Calculated properties

* DyNi4In6 (P-6m2): DFT (r2SCAN) average volume per atom 18.3 Å^3/atom
* Zr₅Ge₃C(101̄2) slab (P6₃/mcm): DFT (r2SCAN) work function φ 4.00 eV
* GaMgAgSe₃ (Cm): hybrid DFT (HSE06) calculated band gap 1.26 eV
* Be₇ZnAg₁₆Ge₈S₃₂ (I4̄): r²SCAN, from the elastic constants polycrystalline P-wave velocity VP 4.69 km/s, transverse elastic wave velocity vt of the polycrystalline material 2.19 km/s, Debye characteristic temperature from elastic data 268 K
* ZnSr₂S₃ (Pnma): DFT-PBEsol mass density 4.09 g/cm^3, E_hull (compound itself excluded from the hull) 23 meV per atom
* GaSc₄S₆ (Cmcm): r²SCAN+rVV10 elongation of the crystal's equilibrium form 1.01, flatness of the equilibrium crystal shape 1.145, dominant facet family's share of the equilibrium crystal shape (ECS) area 34 %, mean surface energy of the equilibrium morphology 0.67 J/m², formation energy at a particle size of 5 nm -1.772 eV atom⁻¹
* DyBr₂Cl (C2/m): r²SCAN+rVV10 (remark: 4f moments left out) areal magnetization of an isolated monolayer 0 μB per nm²
* Sn₃Ni₁₂Sc (P4/mmm): DFT (r2SCAN) mass density 9.18 g/cm^3, E_hull (compound itself excluded from the hull) 26 meV per atom, crystal binding energy relative to isolated atoms 4.51 eV atom⁻¹, D(EF) 0.57 per eV per atom
* Co₄UB (P6/mmm): DFT (r2SCAN) mass density 11.22 g/cm^3, E_hull (compound itself excluded from the hull) 12 meV per atom, crystal binding energy relative to isolated atoms 5.29 eV atom⁻¹, D(EF) 1.02 per eV per atom
* BaCr2O4 (Pmmn): r²SCAN+U mass density 5.37 g/cm^3, E_hull (compound itself excluded from the hull) -64 meV per atom [expt.: BaCr2O4 (orthorhombic): density 4.9 g/cm³]
* Al₃Cu₄ (Pm): DFT (r2SCAN) shear modulus 72 GPa, Young's modulus E 182 GPa
* AlGaTi₂(221) slab (P4/mmm): DFT (r2SCAN) work function φ 4.03 eV